| Compound | Symmetry | Case | Theory | Remark | Result |
|---|---|---|---|---|---|
| Sc₃Cu₄Si₄ | C2/m, monoclinic | neutral V_Si (3-fold site), 33-site supercell | r²SCAN | - | density of states within about 0.4 eV of the Fermi energy 0.335 states/eV per atom |
| NiSe | - | (110)-oriented film, ca. 9 Å thick, outermost selenium exchanged for sulfur | BLYP | - | density of states within about 0.2 eV of the Fermi energy 0.950 states/eV per atom |
| Sr₃Mg₂ | P4/mmm, tetragonal | (110) facet, 11.8 Å slab | r²SCAN | - | computed bandgap 0.00 eV |
| Nb6Cu7 | R-3m | (10-11) surface, 8.4 Å film | HSE06 | - | vacuum work function 3.81 eV |
| FeCo₆Ni₅ | Immm, orthorhombic | - | PET-OMat-S (machine-learned potential) | - | polycrystalline shear modulus in the Voigt-Reuss-Hill approximation 88.03 GPa; polycrystalline Young's modulus (Hill) 227.3 GPa; Hill-averaged Poisson ratio 0.291; longitudinal sound velocity vl (polycrystalline) 5.785 km/s; polycrystalline shear wave velocity 3.142 km/s; Debye temperature from elastic wave velocities 470.6 K |
| WMo₂S₆ | - | ultrathin sheet | GFN1-xTB (tight binding) | - | computed largest gap near EF 1.417 eV; computed highest occupied to lowest unoccupied eigenvalue gap 1.417 eV |
| Ti₅Ru | P4/mmm, tetragonal | - | PBEsol | - | elastic stiffness coefficient c33 167.1 GPa; elastic stiffness coefficient c44 74.30 GPa; Hill-averaged Poisson ratio 0.307; longitudinal sound velocity vl (polycrystalline) 6.063 km/s; polycrystalline shear wave velocity 3.197 km/s; Debye temperature from elastic wave velocities 424.6 K |
| Mg₃YPd₄ | P4/mmm, tetragonal | Lu_Y, 1 of 4 replaced | HSE06 | doubtful: it includes the strain energy of another functional's geometry | ΔE_sub -0.12 eV |
| Sr2CuO3 | Immm | Al substituting for Cu, 1 in 5 | N12 | doubtful: the average over energy may be far from the value at the Fermi level itself, and can even change the other way | density of states within about 0.4 eV of the Fermi energy 0.143 states/eV per atom |
| Hf₃Te | P1, triclinic | P_Te, 1 of 8 replaced | r²SCAN | - | unit-cell edge length a 5.546 Å; unit-cell parameter b 8.367 Å; c 8.380 Å; ⟨dNN⟩ (dopant site, 9-fold coordination) 2.771 Å; change in cell volume per atom -1.628 % |
| TiBiAl₂O₆ | R3, rhombohedral | - | PBEsol | - | density of states within about 0.4 eV of the Fermi energy 0.377 states/eV per atom; spin polarization P close to the Fermi level 92.60 %; largest on-site spin moment 0.705 μB |
| Pd₃Ag₂Al | C2/m, monoclinic | neutral V_Pd (13-fold site), 36-site supercell | TM | - | density of states within about 0.4 eV of the Fermi energy 0.282 states/eV per atom |
| TiRh4Zn2Ga | P4/mmm | neutral Zn-on-Ga antisite, 32-atom cell | r²SCAN | - | density of states within about 0.4 eV of the Fermi energy 0.264 states/eV per atom |
| Hf₂SnSe₆ | C2/m, monoclinic | neutral Seᵢ, 27-site supercell | r2SCAN+D3(BJ)-ATM | - | computed largest gap near EF 0.209 eV; computed highest occupied to lowest unoccupied eigenvalue gap 0.000 eV |
| Ge₃Si | P2₁/m, monoclinic | - | LDA | doubtful: it includes the strain energy of another functional's geometry | enthalpy of formation 0.02 eV atom⁻¹ |
| MnFe₆Ge | P-6m2, hexagonal | Al_Fe (site 2 of 2), 1 of 18 replaced | PBEsol+DMFT | - | largest long-lived d-shell local moment in the paramagnetic state 0.925 μB; instantaneous d-shell moment (maximum over sites) 2.323 μB |
| Ti2ZnGe3 | Amm2 | (010) surface, 9.1 Å film | r²SCAN | - | E_surf 1.93 J m-2 |
| Cs3Au2I | P4/mmm | Zn substituting for Au, 12.5% Zn | LDA | doubtful | total spin magnetic moment of the cell 0.353 μB; largest on-site spin moment 0.079 μB |
| InGa₃P₃Sb | Pm, monoclinic | neutral Ga_In, relative to the pure elements, supercell of 32 atoms | r2SCAN+rVV10 | doubtful: it includes the strain energy of another functional's geometry | ΔEf -0.37 eV |
| Sr8BiSb3O2 | Amm2 | - | PBEsol | - | reciprocal of the direction-averaged inverse hole effective mass 0.248 m0 |
| SbVO4 | I41md | neutral O vacancy (next to 2 Sb and 1 V), 24-atom cell, from the pure elements | r²SCAN | - | ΔEf 3.87 eV |
| NbCoGe | F-43m, cubic | - | TASK | - | computed largest gap near EF 1.465 eV; computed highest occupied to lowest unoccupied eigenvalue gap 1.465 eV |
| D019 Mg₃Y | - | neutral Mg_Y, in the yttrium-rich limit, using a cell of 24 atoms | OFR2 | doubtful: it includes the strain energy of another functional's geometry | ΔEf 0.94 eV |
| SrNiSi2 | R-3m | As substituting for Si, 1 in 16 | PET-OMat-S (machine-learned potential) | - | ΔE_sub -0.07 eV |